Calculated properties

r2SCAN gives interstitial H (charge +1) in amorphous mixed oxide of indium, gallium and zinc in the atomic proportions 4:2:3 (remark: not checked against measurements; a learned potential made the glass; with the core hole its sign may differ; some sites aren't minima in HSE06; some sites include a lasting rearrangement of the glass) a scatter (1σ) of the initial-state O 1s binding-energy shift among 24 sites, each averaged over the non-hydroxyl O within 4 Å of the defect, relative to the same atoms without it of 0.08 eV.

r2SCAN predicts that an O vacancy holding one H (charge -1; with two electrons trapped on metals) in amorphous In-Ga-Zn oxide (In:Ga:Zn = 10:1:1) (remark: not checked against measurements; a learned potential made the glass; with the core hole its sign may differ; most sites may ionize in a larger cell; some sites aren't minima in HSE06; some sites include a lasting rearrangement of the glass; most sites are probably less stable than at charge +1) has a 1σ of the initial-state O 1s ΔBE across 23 sites (mean over O within 4 Å of the defect, vs. the same atoms without the defect) of 0.10 eV.